Calculated properties

Crystal  Space group  System  Theory  Result
hexagonal Sr3VN3  P63/m  -  DFT (PBEsol)  net moment 0.00 μB/atom
tetragonal LuUCN  P4/mmm  -  the Hubbard-I limit (on PBEsol, with multiplets scaled as the lanthanides' are)  f ion's valence in the Hubbard-I limit 4; energy to bring an electron from the filled bands into the f shell, in the Hubbard-I limit 2.0 eV
Ba3SiTeS4  Pnma  -  HSEsol  volume 30.3 Å³/atom
orthorhombic Sr2MnTcO5  Ima2  transition: Néel  r2SCAN+U linear response  mean-field Néel temperature by linear response 901 K; Curie-Weiss temperature by linear response -510 K; magnon bandwidth by linear response 218 meV; magnon speed by linear response 25.0 km/s